First-principles data

- SnTiSi2O7 (space group C2): DFT (r2SCAN) average Ti-site bond length (6 nearest neighbors) 1.994 angstrom